{"formula": "MgAu2AgAl2", "sg": "P-3m1", "xc": "WC", "near-Fermi-level density of states (DOS, window half-width ≈ 0.2 eV) [states/eV per atom]": 0.256}
{"formula": "VPt4", "sg": "I4/m", "case": "(100) facet, 9.2 Å thick film", "xc": "r2SCAN+SOC", "near-Fermi-level density of states (DOS, window half-width ≈ 0.2 eV) [states/eV per atom]": 0.849}
{"formula": "CaRuCoSi2", "sg": "I-4m2", "case": "(100) facet, 6.0 Å thick film", "xc": "r2SCAN", "near-Fermi-level density of states (DOS, window half-width ≈ 0.2 eV) [states/eV per atom]": 0.710}
{"formula": "LaPt", "sg": "Fm-3m", "xc": "sX-LDA", "near-Fermi-level density of states (DOS, window half-width ≈ 0.2 eV) [states/eV per atom]": 0.475, "average Fermi velocity [10⁵ m/s]": 7.713}
{"formula": "CaYTeSe", "sg": "R3m", "case": "(11-20) surface, 6.3 Å film", "xc": "LDA", "near-Fermi-level density of states (DOS, window half-width ≈ 0.2 eV) [states/eV per atom]": 0.626}
{"formula": "Sc2SbSe", "sg": "Pnma", "case": "(100) facet, 10.2 Å thick film", "xc": "r2SCAN", "near-Fermi-level density of states (DOS, window half-width ≈ 0.2 eV) [states/eV per atom]": 0.579}
{"formula": "Mg2Sc2Ag3", "sg": "R-3m", "xc": "HSE12s", "near-Fermi-level density of states (DOS, window half-width ≈ 0.2 eV) [states/eV per atom]": 0.428}
{"formula": "MnCuGa", "sg": "P63/mmc", "xc": "BEEF-vdW", "near-Fermi-level density of states (DOS, window half-width ≈ 0.2 eV) [states/eV per atom]": 0.629, "spin polarisation near the Fermi level [%]": -40.40, "largest local magnetic moment (spin contribution) [μ_B]": 3.212}
{"formula": "AuSnAs", "case": "(11-20) film, about 8 Å thick (on the ordered crystal's own axes), with Ag for the outermost Au", "xc": "r2SCAN", "near-Fermi-level density of states (DOS, window half-width ≈ 0.2 eV) [states/eV per atom]": 0.451}
{"formula": "MgHf4Zr5", "sg": "P4/mmm", "xc": "PBEsol", "near-Fermi-level density of states (DOS, window half-width ≈ 0.2 eV) [states/eV per atom]": 1.260}
{"formula": "HfSnS2Te2", "sg": "P2/m", "case": "sheet, 2 layers", "xc": "LDA+SOC", "near-Fermi-level density of states (DOS, window half-width ≈ 0.2 eV) [states/eV per atom]": 0.195}
{"formula": "Ti2Au2C", "sg": "R-3m", "case": "(10-11) facet, 5.2 Å thick film", "xc": "r2SCAN+SOC", "near-Fermi-level density of states (DOS, window half-width ≈ 0.2 eV) [states/eV per atom]": 0.482}